Calculated properties

## pre-reactive complex for the protonolysis reaction RuCl4 + H2O2 → Ru(OOH)Cl3 + HCl in the gas phase, multiplicity = 1
ωB97X-D3(BJ) results
q_Hirshfeld (first reactant fragment): -0.10 e

## reactant complex of the gas-phase protolysis MnCp2 + CH3CH2OH → Mn(CH3CH2O)Cp + CpH, sextet
ωB97X-D3(BJ) results
q_Hirshfeld (first reactant fragment): -0.17 e
spin density summed over the first reactant's atoms: 4.94

## intermediate along the protonolysis pathway PtHF5(g) + H2(g) → PtH2F4(g) + HF(g), triplet, whose only reacting bonds are the old Pt-F and the new H-F
ωB97X-D3(BJ) results
q_Hirshfeld (first reactant fragment): -0.25 e
spin density summed over the first reactant's atoms: 1.00